Computed values

At the ωB97X-D3(BJ) level, gaseous La(NH2)(NMe2)2⁺ (doublet, cation of: amidobis(dimethylamido)lanthanum) shows a Hirshfeld charge on the La atom of 1.04 e, a Hirshfeld charge on the amido ligand of -0.24 e, a least positive Hirshfeld charge on one dimethylamido ligand of -0.12 e, a most positive Hirshfeld charge on one dimethylamido ligand of 0.32 e, a Hirshfeld spin population on the La atom of 0.01 and a Hirshfeld spin population on the amido ligand of 0.00.